DFT results

v2-sregTM run on AlS2Sn(100) slab (space group I4/mcm, no. 140), t_film = 15.6 Å (remark: doubtful) finished: work function = 4.42 eV
BEEF-vdW run on CuHfRhZn (space group F-43m, no. 216), titanium atom occupying a hafnium lattice site (Ti_Hf), substitution level 1/8 (remark: doubtful: it includes the strain energy of another functional's geometry) finished: substitution energy = 0.20 eV
r²SCAN+D3(BJ)-ATM run on CaCu4Rh (space group F-43m, no. 216), neutral calcium-site vacancy (V_Ca), calculated in a cell of 24 atoms finished: density of states within about 0.4 eV of the Fermi level = 0.403 states/eV per atom
HSE06 hybrid DFT run on Ag3CoCu3Ru (space group P2/m, no. 10) finished: density of states within about 0.4 eV of the Fermi level = 0.330 states/eV per atom, spin polarisation near the Fermi level = -10.29 %, largest spin moment on one atom = 2.239 μB
r2SCAN meta-GGA run on CsLi2BiBr6 (space group R-3), Ge substituting for Bi, 1 in 4 finished: net spin moment of the cell = 1 μB, largest spin moment on one atom = 0.244 μB
r2SCAN meta-GGA run on Hf9Nb2O3Ta (space group P-3m1, no. 164) finished: density of states within about 0.4 eV of the Fermi level = 0.557 states/eV per atom
HSE06 hybrid DFT run on ClNdTe, (001) thin film, with a thickness of about 8 Å finished: largest spin moment on one atom = 2.872 μB
r2SCAN meta-GGA run on As2BaCa2O8 (space group R-3, no. 148), neutral arsenic-site vacancy (V_As), calculated in a cell of 26 atoms finished: net spin moment of the cell = 1.001 μB
HSE06 hybrid DFT run on Ru2GeSn (space group P4/mmm), neutral Ge vacancy, 32-atom cell finished: density of states within about 0.4 eV of the Fermi level = 0.237 states/eV per atom
r2SCAN meta-GGA run on AcHO(110) slab (space group F-43m, no. 216), t_film = 10.3 Å finished: ionization energy = 4.25 eV
DFT-LDA run on PbTe3 (space group P4/nmm, no. 129) finished: density of states within about 0.4 eV of the Fermi level = 0.471 states/eV per atom
optB86b-vdW run on Pd2MnTe4 (space group I41/amd) finished: density of states within about 0.4 eV of the Fermi level = 0.663 states/eV per atom, spin polarisation near the Fermi level = -12.60 %, largest spin moment on one atom = 2.918 μB